{"compound": "AuBi2Te", "space_group": "R-3m", "method": "PET-OMat-S (machine-learned potential)", "bulk modulus [GPa]": 54}
{"compound": "CaPt3Al2", "space_group": "P6/mmm", "method": "HSE06", "mean density of states in a window of roughly ±0.4 eV centred on EF [states/eV per atom]": 0.226}
{"compound": "Ir3Cu4Al3", "space_group": "P2/m", "method": "HSE06", "remark": "doubtful: it includes the strain energy of another functional's geometry", "formation energy per atom [eV/atom]": -0.31}
{"compound": "(010)-oriented ZnGaSnSb3 surface", "space_group": "Imm2", "system": "t_film = 8.9 Å", "method": "HSE12+SOC", "remark": "doubtful: this k-mesh is coarse for a metal", "conduction band minimum below the vacuum level [eV]": 4.29}
{"compound": "Sn3Si5C6Ge2", "space_group": "P1", "method": "MS-B86bl", "mean density of states in a window of roughly ±0.4 eV centred on EF [states/eV per atom]": 0.144}
{"compound": "Au3Cd5", "space_group": "C2/c", "system": "zinc replacing cadmium (Zn_Cd) (6-fold site), 1 out of 20", "method": "HSE06", "ΔE_sub [eV]": -0.12}
{"compound": "pyrochlore Gd2Ti2O7", "system": "nitrogen replacing oxygen (N_O) (next to 4 Gd), 1 out of 28", "method": "SevenNet-l3i5 (machine-learned potential)", "ΔE_sub [eV]": 4.99}
{"compound": "PtPdSi2", "space_group": "P21/m", "system": "ε_biaxial = -2%, strain plane (100) in the ordered-cell basis", "method": "PBEsol", "mean density of states in a window of roughly ±0.4 eV centred on EF [states/eV per atom]": 0.246}